DFT results

Q: What does PET-OMat-S (machine-learned potential) give for ZnBiAsSe in R3m (remark: doubtful: the cell is unstable against strain in DFT)?
A: The elastic constant C11 is 68.57 GPa, the elastic constant C12 is 26.55 GPa, the elastic constant C13 is 12.34 GPa, the elastic constant C33 is 25.05 GPa and the elastic constant C44 is -5.82 GPa.

Q: What does HSE12s give for Sr2GaO4 in I4/mmm?
A: The elastic constant C11 is 188.8 GPa, the elastic constant C12 is 75.70 GPa, the elastic constant C13 is 84.73 GPa, the elastic constant C33 is 239.0 GPa and the elastic constant C44 is -30.68 GPa.

Q: What does PBEsol give for IrGa in P63/mmc (remark: doubtful: the cell is unstable against strain in DFT)?
A: The elastic constant C11 is 130.1 GPa, the elastic constant C12 is 216.3 GPa, the elastic constant C13 is 182.7 GPa, the elastic constant C33 is 329.6 GPa and the elastic constant C44 is 142.7 GPa.

Q: What does PBEsol give for Zn2Sb in P63/mmc (remark: doubtful: the cell is unstable against strain in DFT)?
A: The elastic constant C11 is 39.21 GPa, the elastic constant C12 is 122.7 GPa, the elastic constant C13 is 47.01 GPa, the elastic constant C33 is 85.83 GPa and the elastic constant C44 is 8.36 GPa.